Computed values

## Al3Au2Sr3 (Cmcm)
DFT-r2SCAN results
calculated band gap with SOC: 0.00 eV

## Sn3Te4 (C2/m)
r²SCAN+rVV10 results
B0: 33 GPa

## BaH4N12P6 (Fmm2)
DFT-r2SCAN results
mean atomic volume: 11.2 Å³ per atom

## In4Sn3 (P21/m)
DFT-r2SCAN results
density of states at the Fermi energy: 0.50 per eV per atom

## AlCu2GaSr (Imm2)
DFT-r2SCAN results
electric field gradient (EFG) Vzz at strontium nuclei: -1.91 ×10²¹ V/m²
strontium electric field gradient (EFG) asymmetry parameter: 0.25
Sr quadrupolar coupling magnitude: 14.1 MHz
highest Sr NQR frequency: 2.34 MHz
electric field gradient (EFG) Vzz at gallium nuclei: -3.67 ×10²¹ V/m²
gallium electric field gradient (EFG) asymmetry parameter: 0.13

## BaIn4Pd (Cmcm)
DFT-r2SCAN results
CIELAB lightness L*: 86
a* coordinate in CIELAB color space: 0.00
color parameter b*: 5
chroma (C*ab): 5

## BaPdSb2Zn (P4/nmm)
r²SCAN+rVV10 results
barium 5p occupation number per atom: 6.0
barium 5p band centre (filled states only, Fermi level at zero): -14.00 eV
palladium 4d occupation number per atom: 9.4
palladium 4d band centre (filled states only, Fermi level at zero): -3.39 eV
zinc 3d occupation number per atom: 10
zinc 3d band centre (filled states only, Fermi level at zero): -7.90 eV

## Y4Ru3Pd (P4/mmm)
DFT-r2SCAN results
average partial charge on yttrium by Bader partitioning: 1.54 e
average partial charge on ruthenium by Bader partitioning: -1.58 e
average partial charge on palladium by Bader partitioning: -1.39 e